Si [Fd-3m], ordered alloy with B on 1 of 16 Si sites, neutral Si15B cell of symmetry F-43m, in shear on (111) along [11-2], other stresses relaxed | PBEsol | true shear stress τ at γ = 21%: 6.63 GPa | true shear stress τ at γ = 22.8%: 6.66 GPa | true shear stress τ at γ = 23.6%: 6.67 GPa | true shear stress τ at γ = 24.5%: 6.68 GPa | true shear stress τ at γ = 28%: 6.91 GPa | true shear stress τ at γ = 31.5%: 6.86 GPa